methylated amorphous SiO2 (a model of SiOCH), with 2.8 Si-CH3 and 1.4 OH per nm², reaction C10H23Si* + H2 → C10H24Si + H* at a full inhibitor layer of (dimethylamino)dimethyl(octyl)silane (bound by SiMe2(nOct)(NMe2) + H* → SiC10H23* + C2H7N; 0.7 per nm²), 1.45 nm² cell, gas at 10 Pa / transition-state theory on rev-vdW-DF2//r2SCAN+rVV10 (remark: r2SCAN+rVV10 missed its lab check on layers' densities and losses; crowded by its periodic images; one patch of a glass that a learned potential made; the slab may have a lower form) / log10 of the net rate per site in s⁻¹ at 150 °C, ignoring competing reactions -26.5 / log10 of the net rate per site in s⁻¹ at 250 °C, ignoring competing reactions -20.9 / log10 of the net rate per site in s⁻¹ at 350 °C, ignoring competing reactions -17.0 / log10 of the net rate per site in s⁻¹ at 450 °C, ignoring competing reactions -14.2
bare Cu(111), reaction HfCp(OMe)3 → Hf(C5H5)(OMe)2* + OMe* (HfCp(OMe)3 = (cyclopentadienyl)trimethoxohafnium) at a full inhibitor layer of butanethiol (bound by BuSH → C4H9S* + ½ H2; 6.1 per nm²), 1.48 nm² cell, gas at 10 Pa / transition-state theory on r2SCAN+rVV10 (remark: not checked against measurements; a surface atom is drawn up, over an unknown barrier; from a constrained structure, not a true saddle; the final products' energy is unknown; with estimated vibrations) / log10 of the net rate per site in s⁻¹ at 150 °C, ignoring competing reactions -48.7 / log10 of the net rate per site in s⁻¹ at 250 °C, ignoring competing reactions -40.2 / log10 of the net rate per site in s⁻¹ at 350 °C, ignoring competing reactions -34.4
bare ruthenium(0001), reaction Ru(tmm)(CO)3 → C7H5O3Ru* + H* (by C-H scission; Ru(tmm)(CO)3 = tricarbonyl(trimethylenemethane)ruthenium) at a full inhibitor layer of 1,2-ethanedithiol (bound by ethanedithiol → C2H5S2* + ½ H2; 3.2 per nm²), 1.57 nm² periodic slab, gas held at 10 Pa / transition-state theory on r2SCAN+rVV10 (remark: not checked against measurements; assumes that the H is carried off; with estimated vibrations) / log10 of the net rate per site in s⁻¹ at 150 °C, ignoring competing reactions -9.1 / log10 of the net rate per site in s⁻¹ at 250 °C, ignoring competing reactions -7.6 / log10 of the net rate per site in s⁻¹ at 350 °C, ignoring competing reactions -6.5
TiN(100) (clean surface), reaction SiMe2(nOct)(NMe2) → SiMe2(nOct)* + NMe2* (SiMe2(nOct)(NMe2) = (dimethylamino)dimethyl(octyl)silane), 1.78 nm² periodic slab, gas held at 10 Pa / transition-state theory on rev-vdW-DF2//r2SCAN+rVV10 (remark: this method missed its lab check on sticking probabilities; crowded by its periodic images; the product can fall back, so it assumes a further step that takes 1 s; with estimated vibrations) / log10 of the net rate per site in s⁻¹ at 150 °C, ignoring competing reactions -7.7 / log10 of the net rate per site in s⁻¹ at 250 °C, ignoring competing reactions -8.9 / log10 of the net rate per site in s⁻¹ at 350 °C, ignoring competing reactions -10.1 / log10 of the net rate per site in s⁻¹ at 450 °C, ignoring competing reactions -10.9
amorphous HfO2 with 6.7 OH per nm², reaction Hf(NMe2)4 → HfC8H24N4(H)* (in which the surface's O-H bond parts, with what it took from the surface in brackets; Hf(NMe2)4 = tetrakis(dimethylamido)hafnium) at a full inhibitor layer of (dimethylamino)dimethyl(3,3,3-trifluoropropyl)silane (bound by SiMe2(C2H4CF3)(NMe2) + H* → SiC5H10F3* + C2H7N; 1.7 per nm²), less one molecule per cell,, 1.19 nm² cell, gas at 10 Pa / transition-state theory on r2SCAN+rVV10 (remark: not checked against measurements; a product has no bond to the surface, and might desorb; one patch of a glass that a learned potential made; the product can fall back, so it assumes a further step that takes 1 s; with estimated vibrations) / log10 of the net rate per site in s⁻¹ at 150 °C, ignoring competing reactions -8.3 / log10 of the net rate per site in s⁻¹ at 250 °C, ignoring competing reactions -10.5 / log10 of the net rate per site in s⁻¹ at 350 °C, ignoring competing reactions -12.2
bare tungsten(110), reaction HfI4 → HfI4* (between the inhibitors) at a full inhibitor layer of bis(dimethylamino)dimethylsilane (bound by SiMe2(NMe2)2 → SiC4H12N* + C2H6N*; 1.3 per nm²), 1.48 nm² periodic slab, gas held at 10 Pa / transition-state theory on r2SCAN+rVV10 (remark: not checked against measurements; from a constrained structure, not a true saddle; the inhibitors move aside, over an unknown barrier; the top may be a constrained point on the way into the layer; with estimated vibrations) / log10 of the net rate per site in s⁻¹ at 250 °C, ignoring competing reactions -6.2 / log10 of the net rate per site in s⁻¹ at 350 °C, ignoring competing reactions -5.5